We ran r2SCAN+D3(BJ) on Al substituting for Hg in Hg2Zn5Se7 (Imm2) (1 in 4) and found that its calculated widest band gap in the vicinity of the Fermi level is 0.886 eV and its calculated highest occupied to lowest unoccupied eigenvalue gap is 0.000 eV.
We ran PET-OMat-S (machine-learned potential) on a (100) slab of Cu1 Eu1 O1 Se1 (P4/nmm) (slab thickness = 3.9 Å) and found that its specific surface energy is 0.45 J m-2.
When orthorhombic perovskite ScVO3 is calculated with HSE06 hybrid DFT, the total magnetic moment per atom is 0.40 μ_B/atom.
We ran SCAN+rVV10 on a neutral vacant O site (VO) (site 4 of 4) in Mo1 Na1 O2 (P-1) (supercell size: 32 atoms, reference: pure elements) (remark: doubtful: it includes the strain energy of another functional's geometry) and found that its formation energy is 5.81 eV.
When a (110) slab of Pd1 Sr1 Te1 (I4_1md) (slab thickness = 9.4 Å) is calculated with GGA-PBEsol, the specific surface energy is 0.59 J m-2.
We ran BEEF-vdW on a neutral Hf-on-Te antisite (site 4 of 4) in Hf3TiSe4Te4 (P3m1) (36-atom cell, from the pure elements) (remark: doubtful: it includes the strain energy of another functional's geometry) and found that its formation energy is 3.27 eV.
We ran BEEF-vdW on an Ir-on-Rh substitution (IrRh) in Rh1 Sc1 Ti1 (P4/nmm) (substituted fraction x = 1/8) and found that its electronic DOS in a window of about ±0.4 eV centered on the Fermi energy is 1.052 states/eV per atom.
We ran MACE-MPA-0 (machine-learned potential) on Ag1 Cu1 In2 Ni2 (P3m1) and found that its arithmetic mean of the Voigt and Reuss shear moduli is 18.58 GPa, its Hill-averaged Young's modulus is 52.81 GPa, its elastic constant C11 is 175.6 GPa, its elastic constant C12 is 94.08 GPa, its elastic constant C13 is 74.57 GPa and its elastic constant C33 is 164.9 GPa.
We ran HSE06 hybrid DFT on a (110) film of Y4AgAl3 (about 10 Å thick, with Ga for the outermost Al) and found that its electronic DOS in a window of about ±0.2 eV centered on the Fermi energy is 0.492 states/eV per atom.
When a Pt-on-Pd substitution (PtPd) (next to 6 Au, 2 Cr and 4 Pd) in Au2 Cr1 Pd3 (P2/m) (substituted fraction x = 1/12) is calculated with r2SCAN meta-GGA, the electronic DOS in a window of about ±0.4 eV centered on the Fermi energy is 0.804 states/eV per atom, the M_tot per cell is 0.000 Bohr magnetons and the highest spin magnetic moment among all atomic sites is 3.654 Bohr magnetons.
When a Ca-on-Mo substitution (CaMo) in Ba1 Mo1 O4 (C2/c) (substituted fraction x = 1/4) is calculated with DFT-LDA, the M_tot per cell is 4 Bohr magnetons and the highest spin magnetic moment among all atomic sites is 0.915 Bohr magnetons.
When a (110) slab of Mo5 Ta4 (I4/mmm) (slab thickness = 20.3 Å) is calculated with HSE06 hybrid DFT, the E_vac − E_F is 4.77 eV.
We ran HISS on the (110) surface of Ba5Ga2Bi5 (C2/m) (13.4 Å film) and found that its electronic DOS in a window of about ±0.2 eV centered on the Fermi energy is 0.288 states/eV per atom.
We ran PET-OMat-S (machine-learned potential) on Au3 Ga1 Mg4 (P4/mmm) and found that its elastic constant C44 is 44.64 GPa, its Hill-averaged Poisson ratio is 0.336, its polycrystalline longitudinal sound velocity is 3.484 km/s, its transverse sound velocity v_t of the polycrystalline aggregate is 1.731 km/s and its Debye temperature from elastic constants is 219.9 K.
We ran PET-OMat-S (machine-learned potential) on a neutral vacant Sn site (VSn) (site 2 of 3) in Ca2 Ir1 Sn8 (P4/mmm) (supercell size: 33 atoms, reference: pure elements) and found that its formation energy is 0.54 eV.
When Cl2 Cs1 (P-1) is calculated with GGA-PBEsol, the lattice parameter a is 4.707 Å, the lattice parameter b is 4.707 Å and the lattice parameter c is 10.72 Å.
We ran HSEsol on a Nb-on-Te substitution (NbTe) in a sheet of S4 Te1 Zr1 (substituted fraction x = 1/6) and found that its M_tot per cell is 1 Bohr magnetons and its highest spin magnetic moment among all atomic sites is 0.651 Bohr magnetons.
We ran HSE06 hybrid DFT on Al1 Cd1 Cu1 Te3 (Cm) and found that its calculated band gap E_g is 1.46 eV.
When a neutral Se-on-Te antisite in a sheet of Zr2Se3Te (36-atom cell, from the pure elements) is calculated with PET-OMat-S (machine-learned potential), the formation energy is -0.70 eV.
We ran GGA-PBEsol on Al4 Ru5 Ti1 (P4/mmm) and found that its lowest zone-centre optic mode frequency (negative when imaginary) is 79.66 1/cm.
When a (100) slab of Rh1 Ru5 Ta6 (C2/m) (slab thickness = 18.7 Å) is calculated with r2SCAN meta-GGA, the E_vac − E_F is 4.59 eV.
We ran DFT-LDA on Se2 Te1 (C2/m) and found that its calculated E_g^dir is 0.640 eV.
When a neutral Se-on-Te antisite defect (SeTe) (site 2 of 5) in ordered BeZn2Se0.5Te2.5 (Cm) (supercell size: 36 atoms, reference: pure elements) is calculated with PET-OMAD-S (machine-learned potential), the formation energy is -0.63 eV.
When bulk Bi1 Nb1 O4 (phase not stated) is measured, the band gap is 2.6 eV. When a (001) slab of Bi1 Nb1 O4 (I4_1/a) (slab thickness = 8.4 Å) is calculated with HSE06 hybrid DFT, the calculated band gap E_g is 4.03 eV.
We ran vdW-DF-cx on a Pt-on-Rh substitution (PtRh) (site 4 of 4) in Nb2 Rh9 Sc1 (P4/mmm) (11.1% Pt-doped) and found that its electronic DOS in a window of about ±0.4 eV centered on the Fermi energy is 0.742 states/eV per atom.
We ran BEEF-vdW on a Be-on-Mg substitution (BeMg) in Mg3 N2 (Ia-3) (substituted fraction x = 1/24) (remark: doubtful: it includes the strain energy of another functional's geometry) and found that its substitution energy E_sub is 0.58 eV.
When a (11-20) slab of Al1 Pt2 Si1 Zn4 (P-6m2) (slab thickness = 8.4 Å) is calculated with BLYP (remark: doubtful: it includes the strain energy of another functional's geometry), the specific surface energy is 0.79 J m-2.
When a neutral vacant In site (VIn) (6-fold site) in ordered In2.5Ga0.5S4 (I-4) (28-atom simulation cell) is calculated with r2SCAN meta-GGA, the mean outward relaxation of the nearest neighbours around the defect is 0.065 Å and the largest host-atom relaxation distance is 1.300 Å.
We ran r2SCAN+SOC on a neutral Na self-interstitial (Na(i)) in Na1 Se8 Ti5 (C2/m) (28-atom simulation cell) and found that its electronic DOS in a window of about ±0.4 eV centered on the Fermi energy is 0.650 states/eV per atom.
We ran r2SCAN-L on N5 Ta4 (I4/m) and found that its electronic DOS in a window of about ±0.4 eV centered on the Fermi energy is 0.189 states/eV per atom.
We ran vdW-DF2 on Ge2 Se2 Sn1 Te1 (Cmc2_1) and found that its direction-averaged hole mass m_h (harmonic mean) is 0.150 m_0.
When a (10-10) slab of Cu1 In1 Y1 (P-62m) (slab thickness = 19.3 Å) is calculated with HSE06 hybrid DFT, the calculated band gap E_g is 0.00 eV.